DFT results

Calculations on Cu2OSe (space group P-4m2, tetragonal) with PBE yield a formation energy per atom of -0.29 eV/atom.
Calculations on AlVC2 (space group P3m1, trigonal) (ε_[0001] = +2%, uniaxial) with PBEsol yield a cell parameter a of 3.332 angstrom, a c lattice constant of 13.18 angstrom, a crystal density of 4.008 g/cm3, a mean nearest-neighbour distance of 1.961 angstrom, a d_min(C–first shell) of 1.905 angstrom and a maximum first-shell C–neighbour separation r_max of 2.211 angstrom.